{"compound": "Nb", "space_group": "Im-3m", "system": "Sb migration by the vacancy mechanism, on Nb's site, paired with a vacancy of Nb", "method": "r2SCAN", "Bader charge on Sb in the most stable configuration [e]": -1.07, "magnetic moment of the antimony atom in the minimum-energy configuration [μB]": 0, "relaxation volume in the lowest-energy state [Å^3]": -5.7, "d_min(Sb-Nb) in the lowest-energy configuration [angstrom]": 2.92}
{"compound": "α-cristobalite SiO2(101) slab with single (Q3) silanols at a coverage of 4.9 nm⁻²", "system": "Sb atom (in C6H18SbSi2Zn; bonded to Zn and 2 Si) of the adsorbed product of the step O-ZnCl* + Sb(SiMe3)3 → O-Zn(Sb(SiMe3)2)* + SiMe3Cl (earlier: ZnCl2 binds at O-H and loses Cl as HCl), areal coverage of 0.61 per square nanometer", "method": "r²SCAN on r²SCAN+rVV10 geometries", "remark": "the product may have lower forms", "Bader atomic charge q(Sb) in the electronic ground state [e]": -0.49, "Bader charge on core-ionised Sb, counting the hole's positive charge [e]": -0.64, "screening electrons gained by the adsorbate with the core hole (Bader count, which overstates charge transfer)": 0.14}
{"compound": "Al1 Os1", "space_group": "Pm-3m", "system": "vacancy-assisted antimony migration, occupying the Os lattice site, associated with a missing Os atom", "method": "r2SCAN", "Bader charge on Sb in the most stable configuration [e]": -0.69, "magnetic moment of the antimony atom in the minimum-energy configuration [μB]": 0, "relaxation volume in the lowest-energy state [Å^3]": 8.1, "d_min(Sb-Al) in the lowest-energy configuration [angstrom]": 2.73, "d_min(Sb-Os) in the lowest-energy configuration [angstrom]": 2.81}
{"compound": "IrO2", "space_group": "P42/mnm", "system": "Sb on Ir's site", "method": "r2SCAN", "QTAIM atomic charge q(Sb) [e]": 3.04, "local magnetic moment on Sb [μB]": 0, "trace of the relaxation volume tensor [Å^3]": 3.8, "minimum Sb-O distance [angstrom]": 1.97}
{"compound": "amorphous W64B20N16 with one W atom replaced by Sb", "system": "average over sites", "method": "r2SCAN", "remark": "a learned potential made the glass", "Bader effective charge of Sb, positive for electron loss [e]": 0.21, "Bader atomic volume of Sb [Å^3]": 16.8, "magnetic moment of Sb [μB]": 0, "minimum interatomic distance to Sb [angstrom]": 2.33}
{"compound": "Si2 Ta1", "space_group": "P6_222", "system": "Sb_Si", "method": "r2SCAN", "QTAIM atomic charge q(Sb) [e]": -0.44, "local magnetic moment on Sb [μB]": 0, "trace of the relaxation volume tensor [Å^3]": 9.2, "minimum Sb-Ta distance [angstrom]": 2.68, "minimum Sb-Si distance [angstrom]": 2.69}